Calculated properties

MoFe2Al (space group Fm-3m, no. 225)
functional: GGA-PBEsol
remark: not the ground state
density: 8.060 g/cc
average nearest-neighbor distance: 2.504 Å
lattice constant a: 5.782 Å
mean bond length between the Mo site and its 8 nearest neighbours: 2.504 Å

InGaSeTe (space group Fmmm, no. 69), +1.5% biaxial strain in the (001) plane
functional: PET-MAD-S 1.6 (machine-learned potential)
V/N: 29.3 A^3/atom